Task: estimate the HSE06@PBE result for a sheet of BiSbSTe2 (R3m) (3 layers) (remark: doubtful).
Answer: ionization energy 4.83 eV

Task: estimate the DFT (LDA) result for Fe3RuZn2Ge2 (I4mm).
Answer: net spin moment 0.36 μ_B/atom

Task: estimate the DFT (PBE) result for the (10-10) surface of ZrN (P63/mmc) (8.2 Å film).
Answer: DOS near E_F (about ±0.2 eV) 0.376 states/eV per atom

Q: What does PBE+D3(BJ) give for a two-dimensional structure of SnO (Pmn2_1) (4-layer)?
A: The CBM effective mass is 0.31 m₀.

Q: What does DFT (r2SCAN) give for Cl_O in Ba2OI2 (Ibam) (substituted fraction x = 1/10)?
A: The a-axis length is 7.581 Å, the unit cell dimension b is 14.04 Å, the c-axis length is 6.941 Å, the average bond length at the dopant site (4 nearest neighbors) is 2.974 Å and the ΔV_atom/V_atom is 1.189 %.

Q: What does DFT (PBEsol) give for the (010) surface of MgCd2ZnS4 (Cm) (slab thickness = 6.0 Å)?
A: The nearest-neighbor distance averaged over all atoms is 2.365 Å, the film thickness (nucleus to nucleus) is 4.477 Å and the minimum nearest-neighbour distance is 2.242 Å.

Task: estimate the DFT (LDA) result for the (110) surface of Sc3InAlN5 (I4mm) (slab thickness = 8.9 Å).
Answer: calculated minimum direct band gap 0.808 eV

Q: What does DFT (LDA) give for the (010) surface of Pb3Cd2Se5 (C2/m) (slab thickness = 12.0 Å) (remark: doubtful: it includes the strain energy of another functional's geometry)?
A: The E_surf is 0.34 J/m^2.

Task: estimate the DFT (r2SCAN) result for Rb2TeBr6 (Fm-3m).
Answer: V/N 35.6 Å3/atom

Task: estimate the DFT (PBE) result for Hf substituting for Ta in TaN (P-6m2) (under -2.4% of biaxial strain in the (0001) plane, 25% Hf).
Answer: DOS near E_F (about ±0.4 eV) 0.325 states/eV per atom

Q: What does DFT (r2SCAN) give for spinel CdIn2O4?
A: The incompressibility is 148 GPa.

Q: What does DFT (PBE) give for neutral v_S (next to 4 Zn) in ordered Hg0.5Zn0.5S (R3m) (supercell size: 32 atoms, reference: pure elements) (remark: doubtful)?
A: The energy of formation is 3.28 eV.